DFT results

Formula, Space group, Method, Remark, Excess enthalpy over a mechanical mixture of I41/a BiVO4 and I41/a LuVO4 [meV atom⁻¹]
LuBiV2O8, I-4, rSCAN, doubtful: it includes the strain energy of another functional's geometry, 7.531